Computed values

Formula, Space group, Method, Net moment per magnetic atom with spins free to turn [μB]
triclinic Fe11O12, P-1, r2SCAN+U, 0.00
monoclinic Mn5O8, C2/m, r2SCAN+U, 0.00
monoclinic CaFeO6Si2, C2/c, r2SCAN+U, 0.00
orthorhombic CsFeNa2O3, Cmcm, r2SCAN+U, 0.00
rhombohedral Fe5O8Si, R3m, r2SCAN+U, 2.40
monoclinic RuTe3V, P2_1/m, r2SCAN+rVV10, 0.00
BiFeO4, I41md, r2SCAN+U, 0.00